[r2SCAN meta-GGA] UNiSb2 in P4/nmm: largest atomic moment = 2.40 μB, magnetisation = 0.00 T, size of the spin polarisation at Fermi level = 0.00 %, lead of parallel spins over the best other order = -42 meV per magnetic atom
[DFT (PBEsol)] C14 SrMg2: shear modulus = 17 GPa, Young's modulus = 42 GPa
[r2SCAN meta-GGA] NpRu6Ga5 in Cmmm: shear modulus = 70 GPa, Young's modulus = 189 GPa
[RPA, on RPBE's structures] Ni7InAs2(001) slab in I4/mmm, No. 139: adsorption energy of CO in the RPA = -1.84 eV
[r2SCAN meta-GGA] TiTe4 in P4/mcc: shear modulus = 22 GPa, Young's modulus = 54 GPa
[r2SCAN+rVV10] RbBiS2(10-14) slab in R-3m, No. 166: surface energy = 0.32 J/m2
[r2SCAN meta-GGA] Rb2Au3(001) slab in Immm, No. 71 (remark: on (001), next to Au and Rb): barrier to splitting adsorbed N2 in r2SCAN = 6.39 eV, barrier to splitting gaseous N2 in r2SCAN = 6.29 eV, energy of N2's fragments side by side in r2SCAN = 3.96 eV, transition-state energy for splitting N2 in r2SCAN = 6.294 eV
[r2SCAN+rVV10] HoBiSe3 in Pnma, No. 62 (remark: 4f levels left out): computed band gap = 1.61 eV
[r2SCAN+rVV10] orthorhombic zirconium ruthenium phosphide: density = 8.15 g/cm³, energy above competing phases = -148 meV/atom, cohesive energy = 6.64 eV/atom, states at Fermi level = 0.60 per eV per atom
[r2SCAN meta-GGA] D024 HfPt3: shear modulus = 114 GPa, Young's modulus = 296 GPa
[r2SCAN meta-GGA] Ni6Zn5Al in P2/m: magnetic moment = 0.00 μB/atom
[r2SCAN meta-GGA] Ti7Te in Fm-3m (remark: the magnetic order is undecided): magnetic moment = 0.00 μB/atom
[r2SCAN meta-GGA] NbGaSi(111) slab in Cmcm, No. 63: surface energy = 1.77 J/m2
[r2SCAN meta-GGA] chalcopyrite-type zinc silicon phosphide: volume = 18.9 Å³/atom
[r2SCAN meta-GGA] Mn4Fe3Al(100) slab in P4mm, No. 99: surface energy = 1.94 J/m2
[r2SCAN meta-GGA] Hf3Al(30-31) slab in P6_3/mmc, No. 194: work function = 3.81 eV